Calculations on tetragonal In₄AlP₃Bi₂ (space group I4̄m2, tetragonal) with MACE-MPA-0 (machine-learned potential) yield a lowest optical phonon at the zone centre (negative if imaginary) of 38.11 cm⁻¹. With HSE06, we obtain for monoclinic Sr₃WS₆ (space group C2/m, monoclinic) a calculated smallest direct gap of 1.106 eV. With LDA, we obtain for cubic molybdenum monocarbide (MoC) (space group F4̄3m, cubic) (remark: doubtful: it includes the strain energy of another functional's geometry) an energy relative to the WC type structure of 701.1 meV/atom. Calculations on rhombohedral Rh₂CoPtAl₄ (space group R3̄m, rhombohedral) (+2% biaxial (0001) strain at constant perpendicular cell length) with HISS yield a density of states within about 0.2 eV of the Fermi level of 0.144 states/eV per atom, a spin polarisation near the Fermi level of 29.04 % and a largest spin moment on one atom of 1.725 μB.